DFT results

r2SCAN meta-GGA gives YCoGe (P4/nmm) a largest atomic moment of 1.40 μB, a magnetisation of 0.00 T, a size of the spin polarisation at Fermi level of 0.00 % and a lead of parallel spins over the best other order of -38.6 meV per magnetic atom. HSE06 hybrid DFT predicts that Ag2Cu2FeGa3Se8 (P-4m2) has a calculated band gap of 1.09 eV. r2SCAN+rVV10 gives SrSn3Se4 (Pm-3m) a magnetic moment of 0.00 μB/atom. r2SCAN meta-GGA predicts that Ta2Mn (I4/mmm) has a volume of 15.5 Å³/atom. DFT (PBEsol) predicts that Ti3OsIr (I4mm) has a density of 11.90 g/cm³, an energy above competing phases of 17 meV/atom and a states at Fermi level of 0.37 per eV per atom. mBJ gives CsPbBi (Pnma) a calculated excess of the least direct gap over the band gap in mBJ of 0.11 eV. r2SCAN meta-GGA gives (AsF3)(BF3) (P21/c) a calculated band gap of 6.69 eV. r2SCAN meta-GGA predicts that ZnMoN2 (P63/mmc) has a density of 8.05 g/cm³ and a cohesive energy of 4.59 eV/atom.